DFT results

[DFT-HSE06] α-quartz SiO2 (space group P3221), Hf on Si's site next to Zr on Si's site, charge +1, spin 1/2, about C1 symmetry, nucleus: Si with 4 O at 1.59 to 1.63 Å, 3.53 Å from the atom with the most spin: net spin on the atom (in its Voronoi cell) = 0.000 electrons, net d spin on the atom (in its PAW sphere) = 0.001 electrons
[DFT-r2SCAN] interstitial H near the interface of ZrO2/SiO2 on Si(001), 0.7 Å into the amorphous SiO2 from interface 1, the upper (001) face of Si against SiO2, bonded to 2 Si at charge +1, bonded to 1 Zr at charge -1 (remark: one site in one model; shallow levels aren't counted; its depth differs with its charge): stable charge across the gap of Si = -1 e
[r2SCAN ΔSCF on r2SCAN+rVV10 geometries] adsorbate-free Mo (110) facet, O atom (bonded to C, and to 3 Mo of the surface) of intact adsorbed Ru(acac)3, 0.65 nm⁻² coverage (remark: not checked against measurements; partly dissociated, with a bond stretched by over 18%; at best metastable, as a reacted form is lower): core-level O 1s binding-energy shift (relative to O bonded to 2 H in gaseous H2O, after adding the adsorbate-free surface's work function) = -3.24 eV, initial-state part of the O 1s shift (relative to O bonded to 2 H in gaseous H2O, after adding the adsorbate-free surface's work function) = 2.29 eV, final-state (screening) part of the O 1s shift (relative to O bonded to 2 H in gaseous H2O, after adding the adsorbate-free surface's work function) = -5.53 eV
[optB86b-vdW on r2SCAN geometries] TiC (space group Fm-3m), dissolved Ge, rich limits set by the pure elements or spontaneous vacancies, ignoring other compounds (remark: not checked against measurements): equilibrium activation energy of diffusion as an interstitial, from its most stable site (Ti-rich) = 7.25 eV, equilibrium activation energy of diffusion as an interstitial, from its most stable site (C-rich) = 6.39 eV
[rev-vdW-DF2] (001) face of bare monoclinic HfO2, ordered monolayer of the thiol C7H8S (R-SH → RS* + H*, R = benzyl, H* on a surface anion) (remark: not checked against measurements; the surface may rebuild to a lower form; a small difference, which magnifies errors; at one density or more, includes a rearrangement of the surface): reaction energy per added molecule (on going from 2.53 to 3.79 per nm², negative if favourable) = -1.5 eV
[DFT-r2SCAN] wurtzite Zn0.67Mg0.33O with Sr on 16.7% of the cation sites, stress-free, one quasi-random Zn24Mg16Sr8O48 cell, lowest unconstrained path found for polarization reversal in 48 formula units (remark: not checked against measurements): switching barrier = 28.8 meV per formula unit
[PBE0-D3(BJ) on r2SCAN+rVV10 geometries] non-crystalline Y2Si2O7, one Kr atom, at one cell's bottleneck, in a ring of 4 Y, 3 Si and 7 O atoms, centred 0.24 Å from the nearest atom of the undisturbed glass, closest contact Kr to O 2.57 Å (remark: not checked against measurements; a learned potential made the glass; bonds of the glass change; a lower path may be missing): barrier to permeation (highest point of the easiest path through the glass, relative to the free gas) = 4.48 eV, barrier to diffusion (highest point of the easiest path through the glass, relative to the lowest site) = 3.88 eV
[DFT-r2SCAN] dipalladium silicide (space group P-62m), hafnium impurity atoms dissolved, chemical-potential range limited by precipitation of the pure elements or by vacancies forming spontaneously, without other compounds as competing phases (remark: this method missed its lab check; this route is in doubt): equilibrium activation energy of diffusion by Pd vacancies, from its most stable site (Pd-rich) = 4.45 eV, equilibrium activation energy of diffusion by Pd vacancies, from its most stable site (Si-rich) = 1.76 eV
[LDA on r2SCAN+rVV10 geometries] shorted capacitor of wurtzite Al0.67Sc0.33N (0001) on Pt(111) and under Hf-ended HfN(111), 8 cation planes thick, ordered alloy with zigzag chains of the rarer cation, fcc Pt and rock-salt HfN strained to fit the film, abrupt single-domain model, at the bottom electrode (remark: the same calculation in r2SCAN+rVV10 missed its lab check; a band edge may be pinned at the Fermi level; includes any change in the interface's bonding): change in the electron barrier on polarization switching (pointing away from the electrode minus toward it) = -0.55 eV
[DFT-r2SCAN] cubic boron monoarsenide, boron-site rhodium (Rh_B): Bader charge of the Rh atom (defect charge +2) = -0.19 e, Bader charge of the Rh atom (defect charge 0) = -0.29 e, Bader charge of the Rh atom (defect charge -1) = -0.38 e
[r2SCAN on HSE06 geometries] wurtzite AlN (space group P63mc), S on N's site next to a vacancy of N, charge +1, spin 1/2, about C1 symmetry, nucleus: Al with 3 N at 1.87 to 1.91 Å, 3.11 Å from the atom with the most spin: quadrupole coupling eQVzz/h of ²⁷Al = 7.73 MHz, net spin on the atom (in its Voronoi cell) = 0.146 electrons
[HISS + one-dimensional multiphonon theory with HSE06 coupling] zinc-blende ZnS (space group F-43m), P on S's site, net spin 1 μB at charge +2 and 0 μB at charge +1 (remark: one charge is never the lowest (negative U); the carrier changes its orbital on the way; such values missed their lab check badly, and real capture can be far faster): direct multiphonon capture cross-section at 300 K (hole capture at charge +1) = 5.6e-18 cm²
[DFT-HSE06] cassiterite (tin(IV) oxide), tin-site gold (Au_Sn), most stable geometry for each charge state (remark: not checked against measurements): relaxation volume (charge 0) = -0.5 Å³
[DFT-PBEsol] Y-doped anatase TiO2 with 2 Y substituting for Ti and 1 oxygen vacancy per 24 formula units, lowest-energy arrangement found, stress-free, space group Pm, axes of the ideal anatase cell with a ≤ b, single domain at 0 K, clamped strain (remark: the same calculation in r2SCAN+rVV10 missed its lab check; seems to include a switch that may be irreversible; the cell is polar, so this may be a frozen ferroelectric's response): permittivity between fields of ±1 MV/cm (along b) = 95.8, polarization induced by 1 MV/cm (along b, in the stiffer sense) = 4.78 μC/cm², energy density stored at 1 MV/cm (along b, in the stiffer sense) = 2.34 J/cm³, polarization induced by 1 MV/cm (along b, in the softer sense) = 12.00 μC/cm², energy density stored at 1 MV/cm (along b, in the softer sense) = 2.65 J/cm³
[r2SCAN+rVV10] non-crystalline SrTiO3, reaction Ti-O + HCl → Ti-Cl + H-O of one molecule with one Ti-O bond, one typical scissile bond of 2.12 Å, first coordination shell of the attacked Ti: 5 O, of the leaving O: 2 Ti, 2 Sr at 97°, 100° and 134° from the bond (remark: this method missed its lab check on reaction energies; a learned potential made the glass; other bonds change too; the search is unsure in glasses with a metal; the molecule falls apart with no barrier): reaction energy (from the free gas and the empty glass, negative if favourable) = -0.25 eV
[r2SCAN+rVV10] c-CeO2(110) (fluorite, Fm-3m, free-standing slab, 8 cation layers), with 1 × (2 N in place of 3 O) per side per cell, in-plane cell area 42 Å² (remark: not checked against measurements): mean bond length in cation layer 1 (counted from the surface, mean of both faces) = 2.198 Å, mean bond length in cation layer 2 (counted from the surface, mean of both faces) = 2.348 Å, mean bond length in cation layer 3 (counted from the surface, mean of both faces) = 2.363 Å, mean bond length in cation layer 4 (counted from the surface, mean of both faces) = 2.348 Å
[DFT-r2SCAN] amorphous Ga-Zn oxide (Ga:Zn = 2:1), O atom (bonded to 1 Ga and 2 Zn at 1.84 to 1.99 Å), defect-free, quenched sample 5 (remark: such values missed their lab check; a learned potential made the glass): quadrupole coupling C_Q of ¹⁷O = 5.40 MHz, field-gradient asymmetry η = 0.42
[RPBE//r2SCAN+rVV10] bare (10-10) surface of wurtzite ZnO, etch step SF4(g) → F (on 2 Zn) + SF3 (on 1 O) (SF4 breaking its S-F bond), lateral cell size: 1.34 nm² (remark: not checked against measurements): reaction energy (from the separated reactants to the product) = -0.48 eV
[DFT-HSE06] near-interface H_i at the In0.5Ga0.5As(110)/Al2O3 interface, 0.1 Å into the In0.5Ga0.5As from interface 2, the lower (110) face of In0.5Ga0.5As against Al2O3, bonded to 1 As at charge +1, bonded to 1 Ga at charge -1 (remark: one site in one model; one charge is only metastable; its depth differs with its charge; this method missed its lab check; includes rebonding): mass-weighted displacement ΔQ between the charge states (+1/-1) = 10.6 amu^½ Å
[PBEsol on r2SCAN geometries] Ni2Al3 (space group P-3m1), Os on Ni's site (remark: not checked against measurements): solution energy (against bulk Os and bulk Ni) = 1.18 eV
[HSE06 on r2SCAN geometries] InGaZnO4 (amorphous, low density, 5.24 g/cm³), Zn atom (neighbours O at 1.87 and 1.91 Å; nearest metal In at 2.91 Å; 1.84 Å from the defect) at an O vacancy with one H 3.8 Å away (charge 0; as H on metal; the missing O was bonded to 1 In and 2 Zn; the metals nearest to the vacant site are Zn at 1.8 Å, In at 1.9 Å, Zn at 2.1 Å, Zn at 2.5 Å and Zn at 3.2 Å) (remark: a learned potential made the glass; this form is never the stable one in HSE06): net s spin on the atom (in its PAW sphere) = 0.047 electrons, net p spin on the atom (in its PAW sphere) = 0.047 electrons, net d spin on the atom (in its PAW sphere) = 0.009 electrons
[HSE06 on r2SCAN geometries] In-Ga-Zn oxide (amorphous, 2:1:3 metal atomic ratio), O atom (bonded to 1 In and 3 Zn at 1.95 to 2.11 Å), defect-free quenched configuration #6 (remark: such values missed their lab check; a learned potential made the glass; the sign means little, as η is near 1): quadrupole coupling C_Q of ¹⁷O = -2.51 MHz
[PBEsol ΔSCF on r2SCAN geometries] alpha-tin(II) oxide (space group P4/nmm), yttrium–yttrium complex (Y_Sn–Y_Sn), charge +2, atom: O with 2 Y at 2.12 to 2.19 Å, 1 Sn at 2.20 Å and 1 O at 2.70 Å, part of the defect (remark: such values missed their lab check): core-level O 1s binding-energy shift (relative to the perfect crystal) = -0.11 eV
[HISS] β-trisilicon tetranitride, oxygen–oxygen complex (O_i–O_i), spin state with total moment 1 μB for defect charge -1 and 0 μB for defect charge -2 (remark: such values missed their lab check): vertical emission energy if radiative (electron capture at charge -1) = 1.97 eV, vertical photoionization energy (electron release from charge -2) = 5.27 eV, vertical emission energy if radiative (hole capture at charge -2) = 1.35 eV, vertical photoionization energy (hole release from charge -1) = 4.66 eV
[DFT-r2SCAN] interstitial O2 in amorphous Ga-Zn-O (Ga:Zn = 5:1), charge -2, as a peroxide ion, with O bonded to Ga at 1.90 Å, and O bonded to Ga at 1.89 Å, Ga at 2.25 Å (remark: a learned potential made the glass): O-O bond length = 1.468 Å, highest harmonic wavenumber of the defect's atoms, with the host held = 916 cm-1, mean Bader charge of that O = -0.71 e
[ωB97M-V//ωB97X-D3(BJ)] gas-phase dissociative ionization e⁻ + Cu(acac)(thf) → Cu(thf) + acac⁺ (rearranged) + 2 e⁻, acac: acetylacetonato, thf: tetrahydrofuran (remark: not checked against measurements): thermochemical threshold energy at 0 K = 12.28 eV
[optB88-vdW//rev-vdW-DF2] reaction AlCpI* → Al(Cp)* + I* on Al/Cu-terminated η2-CuAl(001) (axes b < c < a) (remark: this method puts whole depositions too far uphill; an adsorbate has partly split): reaction energy (each species adsorbed separately) = -0.02 eV
[PBEsol at r2SCAN's lattice] monoclinic zirconium(IV) oxide (space group P2_1/c), nitrogen–yttrium complex (N_O–Y_Zr), charge +3, at a 3-fold site of O, C1 symmetry, local vibrational mode: the highest of 2 (remark: its lab check passed, but had no case like this): harmonic wavenumber = 1103 cm-1
[RPBE//rev-vdW-DF2] SiH3SiHSiH3 adsorbed on the Si-terminated (110) face of Mo3Si after preadsorption of 3.7 PF3 species per nm², periodic surface cell of 1.35 square nanometres (remark: the same calculation in rev-vdW-DF2 missed its lab check on clean surfaces; the layer rearranges into a higher form than its reference, and a lower one may exist): formation energy (against SiH4(g) and H2(g)) = 0.46 eV
[DFT-r2SCAN] amorphous In-Ga oxide (In:Ga = 2:1), In atom (bonded to 5 O at 2.06 to 2.47 Å), defect-free, quenched sample 3 (remark: such values missed their lab check, which had only other elements; a learned potential made the glass): quadrupole coupling C_Q of ¹¹⁵In = 341 MHz, field-gradient asymmetry η = 0.70
[DFT-HSE06] diamond cubic elemental silicon, antimony–zinc complex (Sb_Si–Zn_Si), spin state with total moment 1 μB for defect charge 0 and 0 μB for defect charge -1 (remark: such energies were too low in their lab check): vertical emission energy if radiative (electron capture at charge 0) = 0.69 eV, vertical photoionization energy (electron release from charge -1) = 0.93 eV, vertical emission energy if radiative (hole capture at charge -1) = 0.21 eV, vertical photoionization energy (hole release from charge 0) = 0.44 eV
[RPBE//rev-vdW-DF2] SiH2F* → SiH2* + F* on Co/Si-terminated CoSi2(110): activation barrier from the adsorbed reactant = 0.91 eV